Calculated properties

clean rutile SnO2(110) surface with 6.2 H nm⁻² adsorbed, reaction 1/2 H2(g) → H(surface), 1.29 nm² cell
functional: r2SCAN+rVV10
remark: not checked against measurements; a rebuilt layer, which a real surface needn't reach; electrons probably enter the slab's conduction band, so it's sensitive to the cell and method; sensitive to the slab's thickness
avg. reaction energy, zero to current coverage: -0.67 eV
mean ΔE_rxn from 4.7 nm⁻² up to this coverage: -0.26 eV